Calculations on ZrNbO4 [P4/mmm] (+1.6% uniaxial strain along [001]) with PBE yield a DOS near E_F (about ±0.2 eV) of 0.767 states/eV per atom, a strain energy per atom of 3.525 meV/atom and a uniaxial stress (tension positive) of 6.788 GPa.